Computed values

With r²SCAN+rVV10, we obtain for Cs8AuTl6In5 (space group R-3c) a shear modulus of 8 GPa and a Young's modulus of 20 GPa.
With r²SCAN+rVV10, we obtain for CuScTe2 (space group P-3m1) (no spin) a shear modulus of 28.7 GPa and a Young's modulus of 75.4 GPa.
Calculations on Lu3CdO (space group Pm-3m) with r2SCAN meta-GGA yield a shear modulus of 66 GPa and a Young's modulus of 161 GPa.
Calculations on Rh5Ir3O12 (space group R3) with r2SCAN meta-GGA yield a shear modulus of 107 GPa and a Young's modulus of 282 GPa.